Calculated properties

anatase-type TiO2 with Ti-site co-doping by 1 In and 1 Ta per 16 formula units, lowest arrangement found, stress-free, space group Pm / r²SCAN+rVV10 (remark: not checked against measurements) / shortest lattice parameter 3.790 Å / second-largest lattice parameter 3.800 Å / max(a, b, c) 9.684 Å / Vf.u. 34.87 Å³ / maximum deviation of the atoms from their ideal crystallographic positions 0.20 Å